Calculated properties

AgSrAs (space group P42/mmc)
functional: DFT-PBEsol
average electron effective mass: 0.16 mₑ

MgCd2Zn3O6 (space group Cm, #8), +2.4% (100) biaxial strain
functional: DFT-PBEsol
average electron effective mass: 0.12 mₑ

ZrSi5N8 (space group I-4, #82)
functional: GFN1-xTB (tight binding)
average electron effective mass: 4.13 mₑ

La2ScAl3O9 (space group Cmmm)
functional: DFT-PBE
average electron effective mass: 0.94 mₑ